Calculated properties

We ran r2SCAN+rVV10 on InGa2Bi2 [No. 127] and found that its smallest gallium–gallium separation d_min is 3.02 Å, its shortest Ga–Bi distance is 3.06 Å and its shortest In–Ga distance is 3.21 Å.